DFT results

According to ωB97X-D3(BJ), the transition state of the gas-phase addition Ta((CH3)3CN)(N(CH3)2)3 + BH3 → TaH(BH2NC(CH3)3)(N(CH3)2)3 (singlet path, step 2 of 2) has an absolute frequency of the imaginary mode of 201 cm-1, a d(Ta–B) of the additional bond between the reactants of 2.43 Å, a Mayer bond order of the additional Ta–B bond between the two reactants of 0.32, a d(Ta–H) of the additional bond between the reactants of 2.30 Å, a Mayer bond order of the additional Ta–H bond between the two reactants of 0.15 and a Hirshfeld fragment charge (first reactant) of 0.13 e.
At the ωB97X-D3(BJ) level, the transition state of the gas-phase reaction Hf(CH3O)3Cp + cyclo[NHSiH2NHSiH2] → Hf(NHSiH2NHSiH2(cyclo[CHCHCHCHCH]))(CH3O)3 (singlet path; second reactant: a molecular model of a silazane ring of two Si; surface modeled: silicon nitride) (remark: another of the model's groups binds in the highest saddle, which may lie too low) shows an absolute frequency of the imaginary mode of 102 cm-1, a d(Hf–Si) of the additional bond between the reactants of 2.97 Å, a Mayer bond order of the additional Hf–Si bond between the two reactants of 0.21, a d(Hf–H) of the additional bond between the reactants of 2.25 Å, a Mayer bond order of the additional Hf–H bond between the two reactants of 0.19 and a d(C–Si) of the additional bond between the reactants of 2.42 Å.
At the ωB97X-D3(BJ) level, TS(GeH4 + Si2H6 → GeH3SiH3 + SiH4, gas-phase silylation) (on the singlet potential energy surface) shows an absolute frequency of the imaginary mode of 695 cm-1, a d(Ge–Si) of the additional bond between the reactants of 2.71 Å, a Mayer bond order of the additional Ge–Si bond between the two reactants of 0.39 and a Hirshfeld fragment charge (first reactant) of 0.15 e.
According to ωB97X-D3(BJ), the transition state of the gas-phase reaction Si(CH3)3(N(CH3)2) + cyclo[NHSiH2NHSiH2] → Si(CH3)3(NHSiH2NHSiH2N(CH3)2) (singlet path; second reactant: a molecular model of a silazane ring of two Si; surface modeled: silicon nitride) has an absolute frequency of the imaginary mode of 81 cm-1 and a Hirshfeld fragment charge (first reactant) of 0.11 e.
According to ωB97X-D3(BJ), the transition state of the gas-phase protolysis Rh(cod)Cp + HCl → Rh(cod)Cl + CpH (singlet path; cod: 1,5-cyclooctadiene) has an absolute frequency of the imaginary mode of 275 cm-1 and a Hirshfeld fragment charge (first reactant) of 0.50 e.
According to ωB97X-D3(BJ), the first-order saddle point on the gas-phase potential energy surface for Al(CH3)3 + SiCl(OSiH3)3 → Al(CH3)2Cl + Si(CH3)(OSiH3)3 (singlet path; second reactant: a molecular model of a chloride; surface modeled: silica) has an absolute frequency of the imaginary mode of 122 cm-1, a d(Al–Si) of the additional bond between the reactants of 2.88 Å, a Mayer bond order of the additional Al–Si bond between the two reactants of 0.14 and a Hirshfeld fragment charge (first reactant) of 0.03 e.
At the ωB97X-D3(BJ) level, the transition state of the gas-phase ligand exchange Cu(acac)2 + SiH2Cl2 → Cu(acac)Cl + SiH2ClOC(CH3)(CHC(CH3)(O)) (doublet path; acac: acetylacetonate) shows an absolute frequency of the imaginary mode of 53 cm-1, a d(O–Si) of the additional bond between the reactants of 1.99 Å, a Mayer bond order of the additional O–Si bond between the two reactants of 0.46, a Hirshfeld fragment charge (first reactant) of 0.43 e and an α minus β electron population on the first reactant's atoms of 0.95.
At the ωB97X-D3(BJ) level, the transition state of the gas-phase ligand exchange SiHCl3 + Al(C2H5)3 → SiCl3CH2CH3 + AlH(C2H5)2 (singlet path) shows an absolute frequency of the imaginary mode of 58 cm-1, a d(Si–Al) of the additional bond between the reactants of 2.53 Å, a Mayer bond order of the additional Si–Al bond between the two reactants of 0.34 and a Hirshfeld fragment charge (first reactant) of -0.17 e.
At the ωB97X-D3(BJ) level, the transition state of the gas-phase silylation WH2Cp2 + SiH2Cl2 → WH(SiHCl2)Cp2 + H2 (on the singlet potential energy surface) shows an absolute frequency of the imaginary mode of 1214 cm-1, a d(H–Si) of the additional bond between the reactants of 1.74 Å, a Mayer bond order of the additional H–Si bond between the two reactants of 0.26 and a Hirshfeld fragment charge (first reactant) of 0.49 e.
At the ωB97X-D3(BJ) level, the transition state of the gas-phase reaction HfCp2Cl2 + HOSiH2OSiH2OH → Hf(OSiH2OSiH2OH)Cp2Cl + HCl (singlet path; second reactant: a molecular model of a pair of neighbouring silanols; surface modeled: silica) shows an absolute frequency of the imaginary mode of 77 cm-1 and a Hirshfeld fragment charge (first reactant) of 0.04 e.
At the ωB97X-D3(BJ) level, the transition state of the gas-phase addition MoO2(acac)2 + H2O → MoO(acac)2(OH)2 (singlet path; acac: acetylacetonate) shows an absolute frequency of the imaginary mode of 1344 cm-1 and a Hirshfeld fragment charge (first reactant) of 0.03 e.
According to ωB97X-D3(BJ), the transition state of the gas-phase ligand exchange Ir(acac)(CO)2 + BH3 → IrH(CO)2 + BH2OC(CH3)(CHC(CH3)(O)) (singlet path, step 2 of 2; acac: acetylacetonate) has an absolute frequency of the imaginary mode of 285 cm-1, a d(Ir–B) of the additional bond between the reactants of 2.38 Å, a Mayer bond order of the additional Ir–B bond between the two reactants of 0.50 and a Hirshfeld fragment charge (first reactant) of 0.15 e.
At the ωB97X-D3(BJ) level, TS(MoO2I2 + H2O → MoO(OH)2I2, gas-phase addition) (on the singlet potential energy surface) shows an absolute frequency of the imaginary mode of 1447 cm-1 and a Hirshfeld fragment charge (first reactant) of -0.01 e.
According to ωB97X-D3(BJ), the activated complex through which GeCl4 and SiH2Cl2 exchange ligands in the gas phase to form GeHCl3 and SiHCl3 (on the singlet potential energy surface) has an absolute frequency of the imaginary mode of 162 cm-1, a d(Ge–Si) of the additional bond between the reactants of 3.02 Å, a Mayer bond order of the additional Ge–Si bond between the two reactants of 0.14 and a Hirshfeld fragment charge (first reactant) of 0.05 e.
According to ωB97X-D3(BJ), the transition state of the gas-phase silylation Ti(N(CH3)2)2Cl2 + SiH4 → Ti(N(CH3)2)(SiH3)Cl2 + HN(CH3)2 (singlet path) has an absolute frequency of the imaginary mode of 1415 cm-1, a d(Ti–H) of the additional bond between the reactants of 1.90 Å, a Mayer bond order of the additional Ti–H bond between the two reactants of 0.23 and a Hirshfeld fragment charge (first reactant) of 0.06 e.
At the ωB97X-D3(BJ) level, the transition state of the gas-phase reaction Hf(CH3O)(MeCp)2(CH3) + Si(NH2)4 → Hf(NHSi(NH2)3)(MeCp)2(CH3) + CH3OH (singlet path; second reactant: a molecular model of an amino group; surface modeled: silicon nitride) shows an absolute frequency of the imaginary mode of 535 cm-1 and a Hirshfeld fragment charge (first reactant) of 0.05 e.
According to ωB97X-D3(BJ), the transition state of the gas-phase protolysis Ru(CH3)Cp(CO)2 + HCl → RuCpCl(CO)2 + CH4 (singlet path, step 1 of 2) has an absolute frequency of the imaginary mode of 1097 cm-1, a d(Ru–H) of the additional bond between the reactants of 2.03 Å, a Mayer bond order of the additional Ru–H bond between the two reactants of 0.15 and a Hirshfeld fragment charge (first reactant) of 0.42 e.
At the ωB97X-D3(BJ) level, the transition state of the gas-phase oxidative addition Ru(dmbd)(CO)2 + CH3CH2I → Ru(C2H5)(dmbd)I(CO)2 (singlet path; dmbd: 2,3-dimethylbutadiene) shows an absolute frequency of the imaginary mode of 461 cm-1 and a Hirshfeld fragment charge (first reactant) of 0.00 e.
At the ωB97X-D3(BJ) level, the first-order saddle point on the gas-phase potential energy surface for MoOCl4 + C6H5OH → MoO(OC6H5)Cl3 + HCl (singlet path; second reactant: a molecular model of a phenolic hydroxyl; surface modeled: an oxidised carbon mask, or a resist) shows an absolute frequency of the imaginary mode of 861 cm-1 and a Hirshfeld fragment charge (first reactant) of -0.04 e.
According to ωB97X-D3(BJ), TS(GaF3 + SiH2Cl2 → Ga(SiHCl2)F2 + HF, gas-phase silylation) (on the singlet potential energy surface) has an absolute frequency of the imaginary mode of 1242 cm-1, a d(Ga–H) of the additional bond between the reactants of 1.80 Å, a Mayer bond order of the additional Ga–H bond between the two reactants of 0.17 and a Hirshfeld fragment charge (first reactant) of -0.13 e.
At the ωB97X-D3(BJ) level, the transition state of the gas-phase protolysis Pt(CH3)2(cod) + CH3OH → Pt(CH3O)(CH3)(cod) + CH4 (singlet path; cod: 1,5-cyclooctadiene) shows an absolute frequency of the imaginary mode of 1362 cm-1 and a Hirshfeld fragment charge (first reactant) of 0.19 e.
At the ωB97X-D3(BJ) level, the transition state of the gas-phase reaction Hf(N(CH3)2)3Cp + HOSiH2OSiH2OH → Hf(OSiH2OSiH2OH)(N(CH3)2)3 + CpH (singlet path; path: proton relay through the neighboring OH; second reactant: a molecular model of a pair of neighbouring silanols; surface modeled: silica) shows an absolute frequency of the imaginary mode of 1151 cm-1 and a Hirshfeld fragment charge (first reactant) of 0.00 e.
At the ωB97X-D3(BJ) level, the transition state for conversion of SiHCl3 and CH3CH(CH3)OH into SiCl3OCH(CH3)2 and H2 by homogeneous vapor-phase protonolysis (on the singlet potential energy surface) shows an absolute frequency of the imaginary mode of 1368 cm-1, a d(Si–H) of the additional bond between the reactants of 1.87 Å, a Mayer bond order of the additional Si–H bond between the two reactants of 0.19 and a Hirshfeld fragment charge (first reactant) of -0.18 e.
At the ωB97X-D3(BJ) level, the transition state of the gas-phase ligand exchange GeCl4 + Al(C2H5)3 → GeCl3CH2CH3 + Al(C2H5)2Cl (singlet path) shows an absolute frequency of the imaginary mode of 150 cm-1 and a Hirshfeld fragment charge (first reactant) of 0.09 e.